DFT results

LaYPS (space group R3m) was studied in r2SCAN, where its plasma frequency equals 4.58 eV, its rms Fermi velocity equals 7.57 ×10⁵ m/s, its resistivity times mean free path equals 18.3 ×10⁻¹⁶ Ω m², its lowest plasma frequency equals 4.54 eV, its highest plasma frequency equals 4.65 eV and its resistivity times mean free path along best axis equals 17.4 ×10⁻¹⁶ Ω m².

Mg2ZrIr2 (space group Cmmm) was studied in r2SCAN, where its interband ε2 (0.5 eV) equals 40, its interband ε2 (0.75 eV) equals 25, its interband ε2 (1 eV) equals 22, its interband ε2 (1.25 eV) equals 25, its interband ε2 (1.5 eV) equals 26 and its interband ε2 (2 eV) equals 26.

MgZrPd (space group P-62m) was studied in r2SCAN, where its bulk modulus equals 109 GPa.

BaBiO(AsO4) (space group P-1) was studied in r2SCAN, where its bulk modulus equals 37 GPa.

Ti3Ta2Mn3 (space group Immm) was studied in r2SCAN, where its sizes of spin moments (with spin-orbit coupling, Ti) equals 0.90 μB, its sizes of spin moments (with spin-orbit coupling, Ta) equals 0.24 μB and its net spin moment (with spin-orbit coupling) equals 3.34 μB per formula unit.

Sc3AgS (space group Pnma) was studied in r2SCAN, where its states at the Fermi level equals 0.58 per eV per atom.

La2NiCu3 (space group Pmm2) was studied in r2SCAN, where its shear modulus equals 12.4 GPa, its Young's modulus equals 35.3 GPa, its Poisson ratio equals 0.42, its density equals 7.21 g/cm³, its hydrostatic bulk modulus equals 74.2 GPa and its universal anisotropy index equals 1.8.

Within r2SCAN, CuScSn2S5 (space group Cmc2_1) is found to have an electron density of states mass of 1.4 m_e, an effective density of conduction states at 300 K of 4e+19 per cm³, a distance to the next conduction band of 0.16 eV, a hole mass of 1.1 m_e, a hole density of states mass of 2.3 m_e and an effective density of valence states at 300 K of 9e+19 per cm³.